DFT results

In₄NP₂As (R3m, #160), 2 GPa by r²SCAN → average volume per atom 23.1 Å³/atom
lanthanum aluminum telluride (LaAlTe₂) (Pm, #6), -1.2% [001] uniaxial strain by LDA (remark: without LO-TO splitting) → highest phonon wavenumber at q = 0 (without LO–TO splitting) 289 cm-1
osmium phosphide (OsP₄) (C222₁, #20) by GGA-PBEsol (remark: doubtful) → static relative permittivity 23.2
Sc2AlGaN4 (R3m) by GGA-PBEsol → average volume per atom 10.0 Å³/atom
cadmium zirconium oxide (Cd₆ZrO₈) (Fm3̄m, #225) by PBEsol+U+D3(BJ)-ATM → bulk elastic modulus 132 GPa
intermetallic Mg₃Hf₃NiPd₅ (Cmm2, #35), 16 GPa by HSE → electronic DOS in a window of about ±0.4 eV centered on the Fermi energy 0.442 states/eV per atom
silver silicide (Ag₃Si₂) (R3̄m, #166) by HSE → average volume per atom 16.5 Å³/atom
B₅Al₂P₄As₃ (R3m, #160) by r²SCAN → ρ_calc 3.640 g/cm³, nearest-neighbor distance averaged over all atoms 2.059 Å, a 3.442 Å, lattice constant c 60.90 Å, average nearest-neighbor distance at the 4-coordinate B site 2.070 Å
niobium aluminum nitride (Nb₂AlN) (P6₃/mmc, #194) by r²SCAN → resistivity ρ at 300 K 33.4 μΩ-cm
Ca2CuSi (Amm2), on the lattice of Ca2IrSi by GGA-PBEsol → electronic DOS in a window of about ±0.2 eV centered on the Fermi energy 0.734 states/eV per atom, ⟨v_F⟩ 3.371 10⁵ m/s, direction-averaged ω_p 3.462 eV, bulk resistivity × MFP, directional mean 17.82 10⁻¹⁶ Ω m²
ordered In₀.₂Ga₀.₈Sb (R3m, #160), biaxially strained by -1.2% in the (0001) plane by r²SCAN (remark: without LO-TO splitting) → highest phonon wavenumber at q = 0 (without LO–TO splitting) 225 cm-1
CdZn₄Te₄S (I4̄, #82) by HSE → ρ_calc 5.433 g/cm³, nearest-neighbor distance averaged over all atoms 2.541 Å, a 9.600 Å, lattice constant c 6.079 Å, average nearest-neighbor distance at the 4-coordinate Cd site 2.805 Å